| Compound | System | Functional | Remark | Result |
|---|---|---|---|---|
| α-GaN | V_Ga, charge 0, spin 3/2, about C3v symmetry, nucleus: Ga with 4 N at 1.94 to 1.95 Å, 4.41 Å from the atom with the most spin, mean of 6 alike | r2SCAN on HSE06 geometries | - | quadrupole coupling eQVzz/h of ⁶⁹Ga 2.29 MHz; net spin on the atom (in its Voronoi cell) 0.001 electrons |
| hydroxylated (101) surface of α-cristobalite SiO2, 4.9 OH nm⁻², all single silanols | reaction O-SiH2(NEt2)* + H2O → O-SiH2(OH)* + HNEt2 (co-reactant's ligand exchange; following O-H* + SiH2(NEt2)2 → O-SiH2(NEt2)* + HNEt2; the grafted Si is bonded to one O of the surface), 1.63 nm² cell | ωB97M-V//r2SCAN+rVV10 | not checked against measurements | adsorption energy before reaction (negative if bound) -0.64 eV; reaction energy (from the separated reactants to the separated products) -0.26 eV; reaction energy (from the separated reactants to the separated products, at the best site found) -0.47 eV; reaction energy (from the separated reactants to the adsorbed products, before desorption) -1.10 eV; desorption energy of the gaseous product 0.85 eV |
| clean Ru(0001) | Mo atom (in F5Mo; bonded to 5 F, and to Ru of the surface) of the adsorbed product of the step MoF6 → MoF5* + F*, coverage 0.99 per nm² | RPBE ΔSCF on r2SCAN+rVV10 geometries | not checked against measurements; the product may have lower forms; less sure for a transition metal in a compound | core-level Mo 3d5/2 binding-energy shift (relative to Mo bonded to 6 F in gaseous MoF6, after adding the adsorbate-free surface's work function) -8.19 eV |
| free-standing HfO2 slab (parent phase: polar orthorhombic Pca21, orientation: (100), cation layers: 6) | polar axis c, 1×2 cell, bare, doped with 2 N for O and 1 O vacancy per 51 Å² cell, dopants in the outermost cation layer | LDA on r2SCAN+rVV10 geometries | the same calculation in r2SCAN+rVV10 missed its lab check; the doped film is only metastable; the doped film is only metastable with the dopants in the middle | segregation energy from the film's middle (negative if favorable) -0.460 eV per N |
| bare Cu(111) | Hf(NO3)4 adsorbed on a full inhibitor layer of acetylacetone (enol) (bound by Hacac → C5H7O2* + ½ H2; 2.7 per nm²), 1.48 nm² cell, gas at 10 Pa | transition-state theory on r2SCAN+rVV10 | not checked against measurements; the inhibitors move aside, over an unknown barrier; with estimated vibrations | log10 of the equilibrium fractional coverage by the intact molecule, ignoring reactions (250 °C) 0.0 |
| HfO2, tetragonal, S.G. P42/nmc, 12.5% of cation sites occupied by Ti | stress-free, one quasi-random Hf28Ti4O64 cell | LDA | the same calculation in r2SCAN+rVV10 missed its lab check; the tetragonal cell is distorted, and is tetragonal only on average; the cell is held, and may deform if free; linear only in small fields | mean static permittivity (at fixed strain) 35.1; lowest principal static permittivity (at fixed strain) 19.0; middle principal static permittivity (at fixed strain) 40.2; highest principal static permittivity (at fixed strain) 46.2 |
| H3O⁺-mediated Si–O bond hydrolysis in SiF3–OSiF3 (SiO2 cluster model) in aqueous solution | 3 further explicit waters, etchant at 1 mol/L, associative path | r2SCAN-D4/SMD//B3LYP-D4 | this method missed its lab check; the vibrations don't confirm a saddle; probably too high, as the hydronium must stay beside the bond | Gibbs energy of the first transition state relative to the separated reactants (Si-O forms and H transfer, 25 °C) 49.2 kJ/mol |
| single iridium adatom on suspended monolayer WSe2 (1H polytype) without defects | - | r2SCAN+rVV10 | not checked against measurements | barrier to pass through the sheet from its deepest site 1.50 eV |
| gaseous SiCl3Br⁺ | doublet, cation of: bromotrichlorosilane | ωB97X-D3(BJ) | - | largest Cl-Si-Cl angle 117 degrees |
| rhombohedral GeTe | F_i | HSE06 | a lower state may be missing; spin-orbit coupling matters here, and is left out; a charge may not be stable; this method missed its lab check | transition level above valence band (+1/-1) 0.05 eV; transition level below conduction band (+1/-1) 0.67 eV |
| gas-phase reaction PH2(OMe) → PH + MeOH | - | r2SCAN-D4//PBE0-D3(BJ) | not checked against measurements | reaction enthalpy at 298 K 212.3 kJ/mol |
| [CoF(H2O)5]⁺ dissolved in water | octahedral, quartet | B3LYP-D4/C-PCM with no outer waters | - | bond length from Co to F 1.948 Å; shortest bond length from Co to water 2.138 Å; longest bond length from Co to water 2.162 Å |
| near-interfacial nitrogen vacancy in the Al2O3/GaN(0001) system | 6.1 Å into the GaN from interface 2, the N face, (000-1), of GaN against Al2O3, at a site bonded to 4 Ga | HSE06 | one site in one model; not converged with the cell's size; this method missed its lab check | effective correlation energy U (charge +2) -0.26 eV |
| Mo(CO)(NO)* → Mo(NO)* + CO* on Mo(111) | - | harmonic transition-state theory on RPBE//rev-vdW-DF2 | - | log10 of the forward rate constant in s⁻¹ (200 °C) 6.8; log10 of the forward rate constant in s⁻¹ (300 °C) 7.8; log10 of the forward rate constant in s⁻¹ (400 °C) 8.6; log10 of the backward rate constant in s⁻¹ (300 °C, per site at unit coverages) 8.9 |
| surface reaction CH3CCHCCH2_ads → CH3CCHCCH_ads + H_ads on CoSi(100), Co/Si termination | - | optB88-vdW//rev-vdW-DF2 | not checked against measurements | reaction energy (each species adsorbed separately) -0.06 eV |
| gaseous S(OEt)2 | - | PBE0-D3(BJ) | - | S-O distance (centre to ligand) 1.628 Å; intrinsic atomic orbital charge on the central S 0.62 e; Bader charge on the central S 1.14 e |